the intermediate in the aqueous cleavage of the Al-N bond of Al(OH)2(H2O)-NH2 (a cluster model of AlN) by HCl, 3 further explicit waters, etchant at 1 mol/L, its parts already together, a path on which the metal first binds the new group; at this point: with the bond whole and a new group other than water on the metal | B3LYP-D4/C-PCM | r(Al–N_leaving): 2.055 angstrom | Al–Cl bond distance (new bond): 2.245 angstrom | angle θ between the newly formed bond and the bond to the leaving group (LG): 89 degrees
second transition state (TS2) in the mechanism by which HF cleaves the Al–N bond of Al(OH)F(H2O)-NHAl(OH)2(H2O) (a cluster representing AlN) in water, 3 further explicit waters, etchant at 1 mol/L, a path on which the metal first binds the new group; at this point: Al-N breaks | B3LYP-D4/C-PCM | r(Al–N_leaving): 3.511 angstrom | abs(ν_imag): 61 cm⁻¹